B3LYP-D4/C-PCM with 12 explicit outer waters run on neutral complex [CdF(OH)(H₂O)₃] in water, trigonal bipyramidal, S = 0 finished: mean bond length from Cd to F = 2.207 Å, mean bond length from Cd to hydroxide = 2.166 Å, mean bond length from Cd to water = 2.353 Å, number of hydrogen bonds donated to the outer waters = 7, number of hydrogen bonds accepted from the outer waters = 6